{"formula": "perovskite-phase BaZrO₃ with 1 magnesium and 1 tungsten co-substituted for zirconium in every 8 formula units", "case": "lowest-energy configuration found, zero stress, space group C2/m, pseudocubic axes with a ≤ b ≤ c", "xc": "DFT (PBEsol)", "remark": "the same calculation in PBEsol on the r2SCAN+rVV10 structure missed its lab check", "high-frequency dielectric constant along a": 4.96, "ε∞ along b": 4.96, "high-frequency relative permittivity parallel to the c axis": 4.94}